Computed values

* Pt2Mo-type VNi₂ in No. 71, ε_biax = +1.5% in the (010) plane, all other strains zero: DFT (PBE) density of states N(E) averaged over approximately EF ± 0.2 eV 0.885 states/eV per atom, Fermi-surface average of vF 3.350 10⁵ m/s
* AuCuSi4Sn4 in C2: rSCAN density of states N(E) averaged over approximately EF ± 0.2 eV 0.285 states/eV per atom
* Pb₂Si₃CGe₄ in No. 160: AM05 density of states N(E) averaged over approximately EF ± 0.2 eV 0.227 states/eV per atom
* europium titanium oxide (EuTiO₃) in No. 140: r2SCAN meta-GGA (remark: doubtful) density of states N(E) averaged over approximately EF ± 0.2 eV 0.551 states/eV per atom, spin polarisation in the vicinity of the Fermi level 73.97 %
* FeNi in No. 166: DFT (PBEsol) density of states N(E) averaged over approximately EF ± 0.2 eV 0.890 states/eV per atom, Fermi-surface average of vF 3.521 10⁵ m/s, spin polarisation in the vicinity of the Fermi level -49.11 %, maximum spin magnetic moment on a single atom 2.431 μB; vs experiment: Fe0.5Ni0.5 (alloy, Fm-3m): ordered moment = 2.54 μB (single crystal, for Fe, 300 K, disordered, neutron scattering)
* NbWS₃Te in No. 156, -3% equibiaxial strain in (0001): DFT-LDA density of states N(E) averaged over approximately EF ± 0.2 eV 0.340 states/eV per atom
* PtAs₂O₆ in No. 162: DFT-LDA density of states N(E) averaged over approximately EF ± 0.2 eV 0.366 states/eV per atom
* Ta3W2C5 in I4/mmm, +0.8% biaxial strain in the (001) plane: r2SCAN meta-GGA density of states N(E) averaged over approximately EF ± 0.2 eV 0.352 states/eV per atom
* PbSi₃ in No. 156: vdW-DF-C09 density of states N(E) averaged over approximately EF ± 0.2 eV 0.183 states/eV per atom, Fermi-surface average of vF 3.928 10⁵ m/s
* barium dioxide (BaO₂) in No. 225: DFT (PBE) density of states N(E) averaged over approximately EF ± 0.2 eV 3.139 states/eV per atom, Fermi-surface average of vF 1.100 10⁵ m/s, energy relative to the I4/mmm phase 813.2 meV per atom
* TiNbN₂ in No. 123, ε_biax = +1.5% in the (001) plane, all other strains zero: DFT (PBEsol) density of states N(E) averaged over approximately EF ± 0.2 eV 0.481 states/eV per atom, Fermi-surface average of vF 7.610 10⁵ m/s, strain-induced change in total energy 10.44 meV per atom, average in-plane stress (σxx + σyy)/2 (tensile > 0) 11.05 GPa
* HgHfNSb in No. 156: PBEsol+SOC (remark: doubtful) density of states N(E) averaged over approximately EF ± 0.2 eV 0.184 states/eV per atom
* Sn3Si5 in R3m, +2.4% biaxial strain in the (0001) plane: r2SCAN meta-GGA density of states N(E) averaged over approximately EF ± 0.2 eV 0.019 states/eV per atom
* Ba₂SbI in No. 123: r2SCAN meta-GGA density of states N(E) averaged over approximately EF ± 0.2 eV 0.119 states/eV per atom
* La₂RuAlO₆ in No. 123: DFT-LDA density of states N(E) averaged over approximately EF ± 0.2 eV 0.275 states/eV per atom
* holmium diboride (HoB₂) in No. 191, +2% equibiaxial strain in (0001): DFT-LDA (remark: doubtful) density of states N(E) averaged over approximately EF ± 0.2 eV 3.607 states/eV per atom, spin polarisation in the vicinity of the Fermi level -91.36 %
* MoSi2-type AlAu₂: revPBE density of states N(E) averaged over approximately EF ± 0.2 eV 0.234 states/eV per atom, Fermi-surface average of vF 11.85 10⁵ m/s
* TaNbC2 in Pmm2: SCAN density of states N(E) averaged over approximately EF ± 0.2 eV 0.777 states/eV per atom, Fermi-surface average of vF 3.628 10⁵ m/s
* TeMoO₆ in No. 123: DFT-LDA (remark: doubtful) density of states N(E) averaged over approximately EF ± 0.2 eV 0.101 states/eV per atom
* Pt₃Zn₃AlSi in No. 38: PW91 density of states N(E) averaged over approximately EF ± 0.2 eV 0.273 states/eV per atom
* HfZrTiN3 in P3m1, +1% uniaxial strain along [0001], other dimensions held: rev-vdW-DF2 density of states N(E) averaged over approximately EF ± 0.2 eV 0.359 states/eV per atom
* ZrTiSiGe in No. 6: DFT (PBE) density of states N(E) averaged over approximately EF ± 0.2 eV 0.274 states/eV per atom
* SrCaPd4As4 in C2/m, on the lattice of SrCaNi4As4: DFT (PBE) density of states N(E) averaged over approximately EF ± 0.2 eV 0.364 states/eV per atom
* EuSnNSb in No. 156: DFT (PBE) (remark: doubtful) density of states N(E) averaged over approximately EF ± 0.2 eV 0.532 states/eV per atom, spin polarisation in the vicinity of the Fermi level 25.92 %